We ran r2SCAN+U+rVV10 on CdMn3Br8 (R-3m, #166) (absolute temperature 300 K) and found that its median velocity of phonons carrying heat along the best-conducting direction is 1.5 km s⁻¹ and its median τ of heat-carrying phonons along the κ_max direction is 9.6 ps.
When the Ba 3d core level of BaV10O15 (Cmce) (reference: barium, in space group 229) is calculated with DFT (r2SCAN), the binding energy EB (E_VBM = 0) is 780.66 eV, the XPS binding energy shift is 0.16 eV, the initial-state core-level shift is -1.47 eV and the screening contribution to the core-level shift is 1.62 eV.
We ran r2SCAN + spin-orbit coupling on Th2B2C3 (Pnnm, #58) (remark: The undoped crystal's own electrons and holes change the coefficient by 10 μV/K or more up to 10²¹ per cm³ at 300 K, up to 10²¹ at 600 K and up to 10²¹ at 900 K, and the second set's often at heavier doping and lower temperature too. Those values, of which some even have their sign reversed, hang on the overlap, and on giving electrons and holes the same relaxation time. r2SCAN can close a real gap. HSE06 gives these bands no gap) and found that its intrinsic electrical conductivity in the a direction divided by the relaxation time at 300 K is 340 ×10¹⁸ per Ω m s, its intrinsic electrical conductivity in the a direction divided by the relaxation time at 600 K is 340 ×10¹⁸ per Ω m s, its intrinsic electrical conductivity in the a direction divided by the relaxation time at 900 K is 350 ×10¹⁸ per Ω m s, its σb/τ (undoped, 300 K) is 34 ×10¹⁸ per Ω m s, its σb/τ (undoped, 600 K) is 35 ×10¹⁸ per Ω m s and its σb/τ (undoped, 900 K) is 39 ×10¹⁸ per Ω m s.
We ran DFT (r2SCAN) on defect chalcopyrite HgAl2Se4 (I-4, #82) (remark: signs depend on the cell's orientation) and found that its piezoelectric constant d14 is 8.7 pC/N, its piezoelectric constant d15 is -4.9 pC/N, its piezoelectric constant d31 is -2.4 pC/N and its piezoelectric constant d36 is 6.4 pC/N.
We ran DFT (r2SCAN) on tetragonal red lead (absolute temperature 300 K) and found that its phonon thermal conductivity in the a direction inside one 100 nm grain is 1.0 W/m·K, its b-axis κph within one 100 nm crystallite is 1.0 W/m·K and its single-grain lattice thermal conductivity κl (c axis, 100 nm grain) is 1.8 W/m·K.
When HfSiTe (hafnium silicon telluride) (P4/nmm, #129) is calculated with HSE06 + spin-orbit coupling, the intrinsic electrical conductivity in the a direction divided by the relaxation time at 300 K is 400 ×10¹⁸ per Ω m s, the intrinsic electrical conductivity in the a direction divided by the relaxation time at 600 K is 400 ×10¹⁸ per Ω m s, the intrinsic electrical conductivity in the a direction divided by the relaxation time at 900 K is 390 ×10¹⁸ per Ω m s, the ratio of c-axis electrical conductivity to relaxation time at 300 K without doping is 34 ×10¹⁸ per Ω m s, the ratio of c-axis electrical conductivity to relaxation time at 600 K without doping is 34 ×10¹⁸ per Ω m s and the ratio of c-axis electrical conductivity to relaxation time at 900 K without doping is 34 ×10¹⁸ per Ω m s.
When CsGdP4O12 (P2_1/c, #14) (absolute temperature 300 K) is calculated with DFT (r2SCAN), the frequency at which the normalised accumulated lattice thermal conductivity reaches 50% is 37 cm⁻¹ and the frequency at which the normalised accumulated lattice thermal conductivity reaches 90% is 336 cm⁻¹.
When KLuO2 (R-3m) is calculated with DFT (r2SCAN), the K-projected mean phonon frequency is 152 cm⁻¹, the Lu-projected mean phonon frequency is 137 cm⁻¹ and the O-projected mean phonon frequency is 379 cm⁻¹.
When HoSF (P4/nmm, #129) is calculated with DFT (r2SCAN), the one-dimensional rms displacement of Ho atoms at 0 K is 0.031 Å, the one-dimensional rms displacement of S atoms at 0 K is 0.046 Å and the one-dimensional rms displacement of F atoms at 0 K is 0.059 Å.
We ran hybrid DFT (HSE06) on Y 3d5/2 in perovskite yttrium scandate and found that its binding energy EB (E_VBM = 0) is 153.36 eV.
We ran DFT (r2SCAN) on U2RhC2 (I4/mmm, #139) and found that its formation energy per atom is -0.43 eV/atom.
We ran r2SCAN+rVV10 on TlSn2Br5 (I4/mcm, #140) and found that its phonon free energy Fph(50 K) is 12 meV/atom, its phonon free energy Fph(100 K) is 1 meV/atom, its phonon free energy Fph(200 K) is -36 meV/atom, its phonon free energy Fph(298 K) is -86 meV/atom, its phonon free energy Fph(600 K) is -282 meV/atom and its phonon free energy Fph(1000 K) is -603 meV/atom.
When Ti 2p in C49-titanium disilicide (reference: titanium, in space group 194) is calculated with DFT (r2SCAN), the BE relative to EF is 453.94 eV, the XPS binding energy shift is 0.14 eV, the initial-state core-level shift is -0.01 eV and the screening contribution to the core-level shift is 0.15 eV.
We ran r2SCAN+rVV10 and r2SCAN on WOCl4 (tungsten oxytetrachloride) (I4, #79) and found that its strongest IR peak position is 820 cm⁻¹, its integrated intensity of the strongest infrared absorption band is 1809 km/mol, its total integrated IR intensity is 2794 km/mol and its maximum polar LO phonon wavenumber is 919 cm⁻¹.
We ran r2SCAN + spin-orbit coupling on β-tin monosulfide (Cmcm, #63) (remark: The undoped crystal's own electrons and holes change the coefficient by 10 μV/K or more up to 10¹⁸ per cm³ at 600 K and up to 10¹⁹ at 900 K, and the second set's often at heavier doping and lower temperature too. Those values hang on the gap, and on giving electrons and holes the same relaxation time. r2SCAN usually makes a gap too narrow. HSE06 gives these bands a gap of 0.55 eV) and found that its intrinsic electrical conductivity in the a direction divided by the relaxation time at 300 K is 0.0023 ×10¹⁸ per Ω m s, its intrinsic electrical conductivity in the a direction divided by the relaxation time at 600 K is 0.12 ×10¹⁸ per Ω m s, its intrinsic electrical conductivity in the a direction divided by the relaxation time at 900 K is 0.60 ×10¹⁸ per Ω m s, its σb/τ (undoped, 300 K) is 0.0040 ×10¹⁸ per Ω m s, its σb/τ (undoped, 600 K) is 0.24 ×10¹⁸ per Ω m s and its σb/τ (undoped, 900 K) is 1.3 ×10¹⁸ per Ω m s.
We ran hybrid DFT (HSE06) on La3(BO3)S3 (P-1, #2) and found that its electronic contribution to the dielectric constant is 4.98, its index of refraction is 2.23, its optical anisotropy Δn is 0.063, its normal-incidence reflectivity from ε∞ is 0.145 and its αel is 26.1 Å³ per formula unit.